LDA predicts that scandium indium aluminum nitride (ScInAl4N6) in Cm, monoclinic (remark: doubtful: it includes the strain energy of another functional's geometry) has a formation energy referenced to the Cm phases of ScAl2N3 and InAl2N3 of 1.990 meV/atom.